First-principles data

Crystal; System; Theory; Remark; out-of-plane IR intensity per cell [km/mol]
otherwise H-terminated Si(001)-2×1; band of the umbrella of SiH3 bonded to Si (2 modes per cell) at the reacting site after the step Si2H6(g) → SiH3* + SiH3* (at the two atoms of one dimer (bare Si and bare Si)), cell covering 2.4 square nanometres; rev-vdW-DF2; "not checked against measurements; the product may have lower forms"; 190
hydroxylated monoclinic HfO₂(1̄11) with terminal and bridging OH densities of 2.3 and 2.3 nm⁻² respectively; band of the Hf-O stretch of OH bonded to Hf (one mode per cell) at the reacting site before the step O-H* + Hf(OMe)4 → O-Hf(OMe)3* + MeOH, cell covering 1.3 square nanometres; r²SCAN+rVV10; "not checked against measurements; less sure, as it couples to atoms that were held"; 26
α-cristobalite SiO₂(101) with a single-silanol density of 4.9 nm⁻²; band of the O-H stretch of weakly hydrogen-bonded OH bonded to Si (one mode per cell) at the reacting site after the step O-H* + SiH3(NiPr2) → O-SiH3* + HNiPr2, cell covering 1.6 square nanometres; r²SCAN+rVV10; "not checked against measurements; the product may have lower forms"; 2.1
β-phase Si₃N₄ (0001) surface with areal densities of 6.0 NH₂/nm² and 6.0 NH/nm²; "band of the rock of CH2 bonded to C and N (mixed with the rock of CH3 bonded to C; rock of NH2 bonded to Si; the lower in wavenumber of 2 such; one mode per cell) at the reacting site after the step N-H* + Hf(NEtMe)4 → N-Hf(NEtMe)3* + HNEtMe, cell covering 1.5 square nanometres"; r²SCAN+rVV10; "not checked against measurements; the product may have lower forms"; 0.2
hydroxylated α-Al₂O₃(0001) surface with 15.3 bridging OH groups per nm²; "band of the bend of CH bonded to two C and Hf (the 7th highest in wavenumber of 8 such; one mode per cell) at the reacting site after the step O-H* + Hf(MeCp)2Me(OMe) → O-Hf(MeCp)2(OMe)* + CH4, cell covering 1.4 square nanometres"; rev-vdW-DF2; "not checked against measurements; the product may have lower forms"; 9.1
bare AlN(10-10); band of the symmetric C-H stretch of CH3 bonded to Si (2 modes per cell) at the reacting site after the step SiMe3(NMe2) → SiMe3* + NMe2*, cell covering 0.9 square nanometres; r²SCAN+rVV10; "not checked against measurements; the product may have lower forms"; 18